Simulation summary

* clean (0001) facet of Ru, reaction Ru(tmm)(CO)3 → Ru(tmm)(CO)2* + CO* (Ru(tmm)(CO)3 = tricarbonyl(trimethylenemethane)ruthenium) at a full inhibitor layer of butyltrihydroxysilane (bound by Si(nBu)(OH)3 → SiC4H11O3* + ½ H2; 5.1 per nm²), less one molecule per cell,, 1.57 nm² surface unit cell: r2SCAN+rVV10 (remark: the reference layer relaxed to a lower form) smaller reactive Ru-C separation at the transition state 2.41 angstrom, longer of the two reacting Ru-C distances at the TS 3.01 angstrom, reacting Ru-Ru distance at the TS 3.60 angstrom
* non-crystalline HfO<sub>2</sub> with 6.7 OH groups per square nanometre and Mo(=NtBu)2(NMe2) grafted onto O by dimethylamine elimination between Mo(=NtBu)2(NMe2)2 and a surface O-H group, H2 adsorbed, 2.39 nm² surface unit cell: transition-state theory on rev-vdW-DF2//r2SCAN+rVV10 (remark: not checked against measurements; one patch of a glass that a learned potential made; the reference surface relaxed to a lower form) log10 k<sub>des</sub> (k<sub>des</sub> in s⁻¹) for desorption of the intact molecule at 150 °C 12.9, log10 k<sub>des</sub> (k<sub>des</sub> in s⁻¹) for desorption of the intact molecule at 250 °C 12.9, log10 k<sub>des</sub> (k<sub>des</sub> in s⁻¹) for desorption of the intact molecule at 350 °C 12.8, log10 k<sub>des</sub> (k<sub>des</sub> in s⁻¹) for desorption of the intact molecule at 450 °C 12.8
* bare W(110), (cyclopentadienyl)tris(dimethylamido)hafnium adsorbed on a full inhibitor layer of benzenethiol (bound by PhSH → C6H5S* + ½ H2; 2.0 per nm²), 1.48 nm² cell: rev-vdW-DF2//r2SCAN+rVV10 (remark: not checked against measurements) molecular adsorption energy (negative if bound) -0.79 eV
* amorphous SiO<sub>2</sub> surface bearing 4.1 OH groups per nm², H2 adsorbed on a full inhibitor layer of butanoic acid (bound by nPrCOOH + OH* → C4H7O2* + H2O; 3.4 per nm²), 10 Pa gas pressure, 1.45 nm² cell: transition-state theory on ωB97M-V//r2SCAN+rVV10 (remark: r2SCAN+rVV10 missed its lab check on layers' densities and losses; one patch of a glass that a learned potential made; the slab has a lower form) base-10 logarithm of the equilibrium fractional coverage of the intact adsorbate at 250 °C, without reactions -7.2
* a-Si<sub>3</sub>N<sub>4</sub> with 4.3 F/nm² and 4.3 NH/nm², reaction Mo(PhEt)2 → Mo(PhEt)* + PhEt (Mo(PhEt)2 = bis(ethylbenzene)molybdenum), 10 Pa gas pressure, 1.16 nm² cell: transition-state theory on HSE06-D3(BJ)//r2SCAN+rVV10 (remark: r2SCAN+rVV10 missed its lab check on sticking probabilities; a lower path may exist; a structure isn't fully relaxed; an upper limit; from a constrained structure, not a true saddle; its edge-sharing tetrahedra may be unusually reactive; one patch of a glass that a learned potential made; the slab has a lower form; with estimated vibrations) decadic logarithm of the reaction probability per incident molecule at 250 °C -17.3
* clean (110) facet of Mo, reaction C4H9S* → C4H9* + S* at a full inhibitor layer of butanethiol (bound by BuSH → C4H9S* + ½ H2; 5.9 per nm²), 1.54 nm² surface unit cell: transition-state theory on rev-vdW-DF2//r2SCAN+rVV10 (remark: r2SCAN+rVV10 missed its lab check on layers' densities and losses; a structure isn't fully relaxed; the products may lie far above their lowest places; with estimated vibrations) log10(k_−1/s⁻¹) for the reverse step at 250 °C 3.4
* clean (111) facet of Ir, bis(ethylcyclopentadienyl)ruthenium adsorbed on a full inhibitor layer of (dimethylamino)trimethylsilane (bound by SiMe3(NMe2) → SiC5H14N* + ½ H2; 1.9 per nm²), 10 Pa gas pressure, 1.59 nm² cell: transition-state theory on rev-vdW-DF2//r2SCAN+rVV10 (remark: not checked against measurements; with estimated vibrations) base-10 logarithm of the equilibrium fractional coverage of the intact adsorbate at 250 °C, without reactions -7.9
* Mo native oxide, modeled as a-MoO<sub>3</sub> with 4.1 OH/nm², reaction O-H* + MoO2Cl2 → O-MoO2Cl* + HCl at a full inhibitor layer of acetic acid (bound by AcOH + OH* → C2H3O2* + H2O; 4.1 per nm²), less one molecule per cell,, 1.46 nm² surface unit cell: ωB97M-V//r2SCAN+rVV10 (remark: not checked against measurements; a structure isn't fully relaxed; one patch of a glass that a learned potential made; the reference layer relaxed to a lower form) net reaction energy with reactants and products at infinite separation -0.19 eV
* amorphous WO3 with 4.1 OH per nm² (a model of tungsten's native oxide), carrying the product of O-H* + Ru(dmbd)(CO)3 → O-Ru(CO)3(dmbd·H)*, reaction Ru(CO)3(dmbd·H)* + H2 → Ru(CO)2(dmbd·H)(H2)* + CO, 1.46 nm² cell: r2SCAN+rVV10 (remark: one patch of a glass that a learned potential made; the saddle may be that of another motion) Ru–H separation at the saddle point for the bond that forms 2.86 angstrom, Ru–C separation at the saddle point for the bond that breaks 3.94 angstrom, lower bound on the imaginary frequency of the transition state 70 1/cm
* hydroxylated wurtzite ZnO(0001), with 5.6 bridging OH per nm², reaction [C6H6N]* + HfCl4 → Cl* + [C6H6N]HfCl3 at a full inhibitor layer of aniline (bound by aniline + OH* → C6H6N* + H2O; 4.9 per nm²), less one molecule per cell,, 1.44 nm² cell, gas at 10 Pa: transition-state theory on optB88-vdW//r2SCAN+rVV10 (remark: not checked against measurements; from a constrained structure, not a true saddle; in the adsorbed product the ligand only bridges to the surface; the constraint may raise the top; the polar slab has an unscreened field; with estimated vibrations) lg(r<sub>net</sub> / s⁻¹) per site, competing pathways excluded, T = 150 °C -8.9, lg(r<sub>net</sub> / s⁻¹) per site, competing pathways excluded, T = 250 °C -7.4, lg(r<sub>net</sub> / s⁻¹) per site, competing pathways excluded, T = 350 °C -6.4
* pristine (100) surface of TiN, reaction SiMe2(C2H4CF3)(NMe2) → C7H15F3NSi* + H* (by C-H scission, on the surface's metal atoms; SiMe2(C2H4CF3)(NMe2) = (dimethylamino)dimethyl(3,3,3-trifluoropropyl)silane), 1.16 nm² surface unit cell: optB88-vdW//r2SCAN+rVV10 (remark: r2SCAN+rVV10 missed its lab check on barriers) energy barrier with respect to the adsorbed state 1.54 eV, TS energy relative to separated reactants 0.16 eV
* Si(100)-(2×1):H with one H per dimer atom, reaction Si-H* + Hf(OiPr)4 → Si-OiPr* + HfH(OiPr)3 (Hf(OiPr)4 = tetraisopropoxohafnium), 10 Pa gas pressure, 2.36 nm² cell: transition-state theory on ωB97M-V//r2SCAN+rVV10 (remark: r2SCAN+rVV10 missed its lab check on sticking probabilities) Arrhenius activation energy of the reaction from the adsorbed state at 250 °C 0.99 eV, log10[k(250 °C)/s⁻¹] for the adsorbed precursor state reacting 2.3, log10(k_−1/s⁻¹) for the reverse step at 250 °C 5.3, decadic logarithm of the reaction probability per incident molecule at 250 °C -9.2
* disordered RuO<sub>2</sub> on Ru(0001) with an OH density of 3.8 nm⁻² (ruthenium native-oxide model), reaction O-H* + Hf(NMe2)4 → O-Hf(NMe2)3* + HNMe2 (Hf(NMe2)4 = tetrakis(dimethylamido)hafnium) at a full inhibitor layer of 3-hexyne (bound by hexyne → C6H10*; 0.6 per nm²), 1.57 nm² surface unit cell: optB88-vdW//r2SCAN+rVV10 (remark: not checked against measurements; its electronic state is in doubt; one patch of a glass that a learned potential made) reaction energy to the adsorbed products, relative to the separated reactants -3.30 eV
* bare Cu(110), reaction MoCl5 → MoCl5* (between the inhibitors) at a full inhibitor layer of butanethiol (bound by BuSH → C4H9S* + ½ H2; 5.6 per nm²), less one molecule per cell,, 1.08 nm² cell: optB88-vdW//r2SCAN+rVV10 (remark: not checked against measurements; the adsorbed precursor is ionized, so this holds only at about one per cell; the inhibitors move aside, over an unknown barrier; the top may be a constrained point on the way into the layer) energy barrier with respect to the adsorbed state 0.43 eV
* bare Ru(0001) versus amorphous SiO2 with 4.1 OH per nm², initial uptake of bis(hexafluoroacetylacetonato)copper with no inhibitor, precursor at 10 Pa: transition-state theory on r2SCAN+rVV10 (no better than guessing on published processes) (remark: this method missed its lab check on sticking probabilities; first steps on ideal surfaces, not a film's selectivity; one patch of a glass that a learned potential made; the slab has a lower form; this approach missed its lab check on selectivity; uptake on Ru(0001) may be too high) log10 of the ratio of the uptake rate on Ru(0001) to that on SiO<sub>2</sub> at 250 °C 2.9, log10 of the ratio of the uptake rate on Ru(0001) to that on SiO<sub>2</sub> at 350 °C 3.1
* hydroxylated monoclinic ZrO2(-111), with 4.5 bridging OH per nm², carrying the product of Ru(dmbd)(CO)3 → Ru(dmbd)(CO)2* + CO, reaction Ru(dmbd)(CO)2* + H2 → Ru(dmbd)(CO)(H2)* + CO, 10 Pa gas pressure, 1.33 nm² cell: transition-state theory on r2SCAN+rVV10 (remark: not checked against measurements) lg(r<sub>net</sub> / s⁻¹) per site, competing pathways excluded, T = 150 °C -16.0, lg(r<sub>net</sub> / s⁻¹) per site, competing pathways excluded, T = 250 °C -12.2, lg(r<sub>net</sub> / s⁻¹) per site, competing pathways excluded, T = 350 °C -9.6, lg(r<sub>net</sub> / s⁻¹) per site, competing pathways excluded, T = 450 °C -7.7
* bare Pt(111), reaction C4H7O* + H2 → butanal + H* at a full inhibitor layer of butanal (bound by butanal → C4H7O* + ½ H2; 5.4 per nm²), 1.67 nm² cell, gas at 10 Pa: transition-state theory on r2SCAN+rVV10 (remark: this method missed its lab check on layers' densities and losses; a barrierless path may exist; a higher saddle may lie on the way; an unconfirmed saddle; the loss may only thin the layer) lg(r<sub>net</sub> / s⁻¹) per site, competing pathways excluded, T = 150 °C -3.1, lg(r<sub>net</sub> / s⁻¹) per site, competing pathways excluded, T = 250 °C -2.0, lg(r<sub>net</sub> / s⁻¹) per site, competing pathways excluded, T = 350 °C -1.3, lg(r<sub>net</sub> / s⁻¹) per site, competing pathways excluded, T = 450 °C -0.7
* O-MoO<sub>2</sub>Br*-bearing amorphous TiO<sub>2</sub> surface with 4.1 OH per nm², made by O-H* + MoO<sub>2</sub>Br<sub>2</sub> → O-MoO<sub>2</sub>Br* + HBr, reaction MoO2Br* + H2 → MoHOBr(OH)*, 1.46 nm² surface unit cell: optB88-vdW//r2SCAN+rVV10 (remark: not checked against measurements; one patch of a glass that a learned potential made; the precursor's own reaction is doubtful) energy barrier with respect to the adsorbed state 1.66 eV, TS energy relative to separated reactants 1.54 eV, reaction energy to the adsorbed products, relative to the separated reactants 0.12 eV
* amorphous Al<sub>2</sub>O<sub>3</sub> surface bearing 7.2 OH groups per nm², reaction O-[C5H10F3Si]* + MoCl5 → O-MoCl4* + [C5H10F3Si]Cl at a full inhibitor layer of (dimethylamino)dimethyl(3,3,3-trifluoropropyl)silane (bound by SiMe2(C2H4CF3)(NMe2) + H* → SiC5H10F3* + C2H7N; 1.8 per nm²), 1.11 nm² surface unit cell: HSE06-D3(BJ)//r2SCAN+rVV10 (remark: not checked against measurements; one patch of a glass that a learned potential made; other bonds change too; the slab has a lower form) reaction energy to the adsorbed products, relative to the separated reactants -1.19 eV, net reaction energy with reactants and products at infinite separation -1.28 eV
* bare Co(0001), H2O adsorbed on a full inhibitor layer of ethanol (bound by EtOH → C2H5O* + ½ H2; 5.4 per nm²), 1.47 nm² cell, gas at 10 Pa: transition-state theory on rev-vdW-DF2//r2SCAN+rVV10 (remark: r2SCAN+rVV10 missed its lab check on layers' densities and losses; includes a rearrangement of the surface) base-10 logarithm of the equilibrium fractional coverage of the intact adsorbate at 250 °C, without reactions -13.5
* bare WC(0001) with W termination, reaction C4H12NSi* → CH3* + C3H9NSi* at a full inhibitor layer of (dimethylamino)trimethylsilane (bound by SiMe3(NMe2) → SiC4H12N* + CH3*; 1.1 per nm²), 0.88 nm² surface unit cell: r2SCAN+rVV10 (remark: this method missed its lab check on layers' densities and losses; the products may lie far above their lowest places) ΔE<sub>rxn</sub> to the adsorbed products 0.05 eV